First-principles data

| Formula | Symmetry | System | Functional | Remark | Surface energy σ [J m-2] |
|---|---|---|---|---|---|
| zincblende GaN | - | (110) surface plane | r2SCAN | - | 2.0 |
| AgAuSb2Te2 | Cc | (112) surface | r2SCAN+rVV10 | - | 0.5 |
| Cd$_{4}$N$_{2}$Se | I$\bar{4}$, no. 82 | (123) surface plane | r2SCAN | - | 0.4 |
| Mg3V2O8 | R-3m | (12-32) surface | r2SCAN | perhaps lowered by a distortion | 1.2 |
| WB$_{6}$O$_{12}$ | R$\bar{3}$, no. 148 | (10$\bar{1}$1) surface plane | r2SCAN | - | 0.5 |
| Cs$_{4}$MgBi$_{2}$ | P2$_{1}$/c, no. 14 | (011) surface plane | r2SCAN | - | 0.1 |
| akimotoite (MgSiO$_{3}$) | - | (11$\bar{2}$6) surface plane | r2SCAN | - | 1.3 |
| Cd2GaAsS2 | Cmc21 | (190) surface | r2SCAN+rVV10 | - | 0.6 |